* Cs4BaBr6 (#167), [11-20] axis strained by +3.6%, remaining dimensions unchanged: PBE mean distance to the nearest neighbour 3.410 Å, shortest distance from Cs to its first shell of neighbours 3.653 Å, longest distance from Cs to its first shell of neighbours 4.242 Å
* ordered Mg0.5Cd0.5I1.25Cl0.75, two-dimensional crystal, +4% in-plane biaxial strain: PBEsol mean distance to the nearest neighbour 2.765 Å, height between the outermost atoms 3.396 Å, shortest distance from Cd to its first shell of neighbours 2.780 Å, longest distance from Cd to its first shell of neighbours 2.952 Å
* Sc2TaNbO8 (P2), +4.5% shear strain between [010] and [100]: r2SCAN mean distance to the nearest neighbour 1.946 Å, shortest distance from O to its first shell of neighbours 1.867 Å, longest distance from O to its first shell of neighbours 2.265 Å
* Cs2AuInBr6 (#225), in the unit cell of Cs2AgInBr6: PBE mean distance to the nearest neighbour 3.030 Å, mean distance from the Au site to its 6 nearest neighbours 2.811 Å
* B1 lithium chloride: r2SCAN (remark: doubtful) mean distance to the nearest neighbour 2.559 Å, shortest distance from Cl to its first shell of neighbours 2.559 Å, longest distance from Cl to its first shell of neighbours 2.559 Å
* NiAl (P213), on the lattice of NiSi: PBE mean distance to the nearest neighbour 2.364 Å, mean distance from the Al site to its 7 nearest neighbours 2.421 Å
* SeMoO6 (P4/mmm), on the lattice of WMoO6: PBE mean distance to the nearest neighbour 1.909 Å, mean distance from the Se site to its 6 nearest neighbours 1.911 Å
* zinc tetraphosphide (#92), [100] axis strained by +2.4%, remaining dimensions unchanged: PBEsol mean distance to the nearest neighbour 2.255 Å, shortest distance from Zn to its first shell of neighbours 2.515 Å, longest distance from Zn to its first shell of neighbours 2.804 Å
* FeCoPdNi (#25), in the unit cell of FePtPdNi: PBE mean distance to the nearest neighbour 2.621 Å, mean distance from the Co site to its 12 nearest neighbours 2.648 Å
* PbSrNb2O6 (P4/mmm), on the lattice of BaSrNb2O6: r2SCAN mean distance to the nearest neighbour 2.195 Å, mean distance from the Pb site to its 12 nearest neighbours 2.900 Å
* HfZr2VN2 (Amm2), on the lattice of HfZr2TiN2: PBEsol mean distance to the nearest neighbour 2.156 Å, mean distance from the V site to its 3 nearest neighbours 2.072 Å
* TiNbGe2 (Cmmm), +2.4% shear strain between [010] and [001]: PBEsol mean distance to the nearest neighbour 2.596 Å, shortest distance from Ti to its first shell of neighbours 2.577 Å, longest distance from Ti to its first shell of neighbours 2.577 Å